Simulation summary

| Compound | Symmetry | System | Functional | Calculated electronic band gap [eV] |
|---|---|---|---|---|
| Ba2Cu2Cd2Te5 | P1 | - | hybrid DFT (HSE06) | 1.40 |
| AgTeS2 | Pmn21 | - | vdW-DF-C09 | 0.00 |
| MnGeO2 | Cmc2_1, no. 36 | biaxial ε_∥ = +2%, (010) plane | PBEsol+DMFT | 2.57 |
| Lu2WMo | P4mm, no. 99 | - | optPBE-vdW | 0.00 |
| Cs2Sr2PAs | P4mm | -2.25% biaxial strain in the (001) plane, other dimensions held | PBE0 | 2.63 |
| Y3Ni4Ge4 | Immm, no. 71 | - | HISS | 0.00 |
| KBaP | F-43m, no. 216 | +2.4% biaxial strain in (110), no Poisson relaxation | hybrid DFT (HSE06) | 1.66 |
| Sr3Fe2O4Cl2 | I4/mmm | - | hybrid DFT (HSE06) | 0.00 |